{"formula": "gas-phase reaction Ga(NEt2)3 + H2S → Ga(NEt2)2(SH) + HNEt2", "xc": "CCSD(T)//PBE0-D3(BJ)", "remark": "not checked against measurements", "reaction enthalpy at 298 K [kJ/mol]": -59.5}
{"formula": "amorphous oxide of Ga and Zn in the atomic ratio 1:5", "case": "O atom (bonded to 1 Ga and 2 Zn; 3.18 Å from the defect) at an O vacancy holding one H (charge +1; as H on metal; the missing O was bonded to 1 Ga and 3 Zn; nearest metals Zn at 1.5 Å, Zn at 2.1 Å, Zn at 2.1 Å, Ga at 2.4 Å and Zn at 3.4 Å)", "xc": "HSE06 on r2SCAN geometries", "remark": "such values missed their lab check; a learned potential made the glass", "quadrupole coupling C_Q of ¹⁷O [MHz]": 5.71}
{"formula": "gas-phase reaction CdEt → Cd + Et", "xc": "PBE0-D3(BJ)", "Cd-C distance to the leaving ligand in the reactant [Å]": 2.295, "total Wiberg-Mayer bond order to the leaving ligand": 0.58, "relaxed force constant of the bond that breaks [N/m]": 57, "Bader charge on the leaving ligand in the reactant [e]": -0.22, "electronic dissociation energy to unrelaxed fragments [kJ/mol]": 54}
{"formula": "hydroxylated monoclinic ZrO2 (-111) surface with a bridging OH density of 4.5 nm⁻²", "case": "reaction O-H* + Ru(EtCp)2 → O-Ru(EtCp)* + EtCpH (Ru(EtCp)2 = bis(ethylcyclopentadienyl)ruthenium) at a full inhibitor layer of butylphosphonic acid (bound by BuPO3H2 + OH* → PC4H10O3* + H2O; 4.5 per nm²), 1.33 nm² cell, gas at 10 Pa", "xc": "transition-state theory on ωB97M-V//r2SCAN+rVV10", "remark": "not checked against measurements; from a constrained structure, not a true saddle; the reference layer relaxed to a lower form; with estimated vibrations", "log10 of the rate constant of the reaction from the adsorbed state in s⁻¹ (250 °C)": -86.3}
{"formula": "gas-phase reaction Ag(hfac)(vtms) → Ag(hfac) + SiMe3(vinyl)", "case": "hfac: hexafluoroacetylacetonato, vtms: vinyltrimethylsilane", "xc": "a collision-limit estimate on r2SCAN-D4//PBE0-D3(BJ)", "remark": "not checked against measurements", "log10 of an upper bound on the high-pressure rate constant in s⁻¹ (200 °C)": 2.3, "log10 of an upper bound on the high-pressure rate constant in s⁻¹ (300 °C)": 5.4, "log10 of an upper bound on the high-pressure rate constant in s⁻¹ (400 °C)": 7.5}
{"formula": "SiIN(C(CH3)(NCH(CH3)2))(CH(CH3)2)* → iPr-amd* + SiI* on the Si-terminated CoSi2(111) surface", "case": "iPr-amd: N,N'-diisopropylacetamidinate", "xc": "harmonic transition-state theory on optB88-vdW//rev-vdW-DF2", "remark": "the same calculation in rev-vdW-DF2 missed its lab check on barriers", "log10 of the forward rate constant in s⁻¹ (200 °C)": -0.3, "log10 of the forward rate constant in s⁻¹ (300 °C)": 2.0, "log10 of the forward rate constant in s⁻¹ (400 °C)": 3.6, "log10 of the backward rate constant in s⁻¹ (300 °C, per site at unit coverages)": 4.5}
{"formula": "am-InGaZnO4", "case": "O atom (bonded to 2 Ga and 1 Zn; to 1 In, 2 Ga and 1 Zn without the defect; 3.03 Å from the defect) at an O vacancy holding two H (charge +2; as one H on metal and a hydroxyl; the missing O was bonded to 2 In and 1 Zn; nearest metals In at 2.0 Å, In at 2.3 Å, Zn at 2.7 Å, Ga at 3.4 Å and Ga at 3.6 Å)", "xc": "HSE06 on r2SCAN geometries", "remark": "such values missed their lab check; a learned potential made the glass; the structure isn't a minimum in HSE06", "quadrupole coupling C_Q of ¹⁷O [MHz]": 4.92}
{"formula": "reaction H2O + Zr(OH)3(OSi(OH)3) → Si(OH)4 + Zr(OH)4 in aqueous solution", "case": "undissociated molecules at 1 mol/L in pure water, no explicit solvent", "xc": "DLPNO-CCSD(T)/CBS//B3LYP-D4 plus ωB97M-V/SMD solvation", "remark": "checked against only a few measurements", "Gibbs energy of reaction at 25 °C [kJ/mol]": 15.8}
{"formula": "interstitial O near the interface of amorphous Al2O3 on amorphous InGaZnO4", "case": "0.8 Å into the amorphous InGaZnO4 from interface 1, bonded to 1 O at charge +2, bonded to 1 Al + 1 Ga + 1 Zn at charge -2", "xc": "r²SCAN", "remark": "one site in one model; the glass itself may hold the carrier; includes a wider rearrangement of the stack; the defect moves or rebonds away from this site; not converged with the cell's size; the same calculation in HSE06 missed its lab check", "transition level above valence band of amorphous InGaZnO4 (+1/-2) [eV]": 0.51}
{"formula": "surface reaction CH3CH2CO(ads) + O(ads) → CH3CHCO(ads) + OH(ads) on Co(0001)", "xc": "harmonic transition-state theory on optB88-vdW//rev-vdW-DF2", "remark": "the same calculation in rev-vdW-DF2 missed its lab check on barriers", "log10 of the forward rate constant in s⁻¹ (200 °C, per site at unit coverages)": 1.2, "log10 of the forward rate constant in s⁻¹ (300 °C, per site at unit coverages)": 3.2, "log10 of the forward rate constant in s⁻¹ (400 °C, per site at unit coverages)": 4.7, "log10 of the backward rate constant in s⁻¹ (300 °C, per site at unit coverages)": 6.3}
{"formula": "the gas-phase dissociative electron attachment e⁻ + PbCl3 → PbCl2 + Cl⁻", "xc": "CCSD(T)//ωB97X-D3(BJ)", "remark": "not checked against measurements", "thermochemical threshold energy at 0 K [eV]": -2.55}
{"formula": "a-Si3N4 with 4.3 NH2/nm² and 4.3 NH/nm²", "case": "(1,3-cyclohexadiene)(p-cymene)ruthenium adsorbed on a full inhibitor layer of acetic acid (bound by AcOH + NH2* → C2H3O2* + NH3; 4.3 per nm²), less one molecule per cell,, 1.16 nm² cell", "xc": "transition-state theory on optB88-vdW//r2SCAN+rVV10", "remark": "not checked against measurements; one patch of a glass that a learned potential made; the slab has a lower form; with estimated vibrations", "Arrhenius activation energy of molecular desorption (250 °C) [eV]": 1.21, "log10 of the rate constant of molecular desorption in s⁻¹ (150 °C)": 4.5, "log10 of the rate constant of molecular desorption in s⁻¹ (250 °C)": 7.2, "log10 of the rate constant of molecular desorption in s⁻¹ (350 °C)": 9.1}